Computed values

Crystal & Space group & System & Theory & Density of states within about 0.4 eV of the Fermi level [states/eV per atom] \\
\hline
ThAu$_{2}$Al$_{2}$ & P4/nmm, tetragonal & - & LDA & 0.450 \\
IrPt$_{4}$ & I4/m, tetragonal & - & PBE & 1.467 \\
antiperovskite Ti3InC & Pm-3m & - & PBE & 0.750 \\
ThAu & Cmcm & neutral Au-on-Th antisite, 24-atom cell & LDA & 1.009 \\
HfZr$_{2}$TiSi$_{4}$ & Pm, monoclinic & neutral missing Zr atom ($\mathrm{v_{Zr}}$) (site 1 of 2), periodic cell with 32 atoms & r2SCAN & 0.400 \\
AgCu$_{5}$Sn$_{2}$ & Pmm2, orthorhombic & Sn-site Ga ($\mathrm{Ga_{Sn}}$) (site 1 of 2), dopant: Ga, 25% & LDA & 0.271 \\
MgSc$_{2}$Ga$_{2}$ & P4/mbm, tetragonal & Ga-site Cd ($\mathrm{Cd_{Ga}}$), dopant: Cd, 12.5% & PBEsol & 0.728 \\
Ti$_{3}$HfCN$_{3}$ & R3m, rhombohedral & neutral Ti on the Hf site ($\mathrm{Ti_{Hf}}$), periodic cell with 32 atoms & optB88-vdW & 0.377 \\